Simulation summary

Q: What does r²SCAN+rVV10 with HSE06 band edges give for a monoclinic XeF3 (010)/cubic PbSe (100) heterostructure (remark: this method missed its lab check)?
A: The band offset CBM(XeF3) − CBM(PbSe) is 2.27 eV.